When the (010) facet of calcium metaniobate (CaNb2O6) (space group C2/m) (film 3.8 angstroms in thickness) is calculated with HSE12s (remark: doubtful: it includes the strain energy of another functional's geometry), the surface energy is 0.79 J/m².
We ran SevenNet-0 (machine-learned potential) on calcium zirconium trioxide (CaZrO3) (space group R-3) and found that its shear modulus (Hill average) is 51.85 GPa, its Young's modulus (Hill average) is 135.7 GPa, its elastic constant C11 is 222.3 GPa, its elastic constant C12 is 111.3 GPa, its elastic constant C13 is 70.06 GPa and its elastic constant C33 is 149.9 GPa. In experiments on CaZrO3 (Pnma), the Young's modulus is 180 GPa (ceramic).
When the (100) facet of NiCuLaGe2 (space group I-4m2) (film 4.2 angstroms in thickness) is calculated with r2SCAN (remark: doubtful), the density of states within about 0.2 eV of the Fermi level is 0.710 states/eV per atom.
We ran vdW-DF-C09 on a neutral v(Cs) center in LaCsSTe (space group R3m) (28-atom host supercell, chemical potentials taken from the elemental phases) (remark: doubtful: it includes the strain energy of another functional's geometry) and found that its formation energy is 3.48 eV.